Simulation summary

| Crystal | System | Theory | Remark | Result |
|---|---|---|---|---|
| initially bare NbN(100), after replacing 1.3 N per nm² by 3 F each | 0.78 nm² cell | r2SCAN+rVV10 | from a provisional projection | ICOHP(F-Nb), mean for added F bonded to 1 Nb -6.17 eV; ICOBI-derived mean bond order of F–Nb bonds formed by added F having 1 Nb in the first coordination shell 0.75 |
| F adsorbed on clean Nb(110), coverage 1.1 nm⁻² | 0.92 nm² cell | r2SCAN+rVV10 | from a provisional projection | ICOHP(F-Nb), mean for added F bonded to 3 Nb -2.16 eV; ICOBI-derived mean bond order of F–Nb bonds formed by added F having 3 Nb in the first coordination shell 0.23 |